Simulation summary

At the r2SCAN level, ordered Mg0.2Zn0.8Se0.8Te0.2 (Imm2) (-3.6% biaxial strain in the (001) plane) shows a length of lattice vector a of 3.964 Å, a cell length b of 3.965 Å, a lattice constant c of 30.21 Å, a density of 5.101 g/cm3, a ⟨d_NN⟩ of 2.470 Å and a distance from zinc to the closest atom in its first coordination shell of 2.446 Å.

According to HSE06, Zr4HfAlN6 (C2/m) (-1% biaxial strain in the (001) plane) has a cell volume per atom of 12.6 Å3/atom.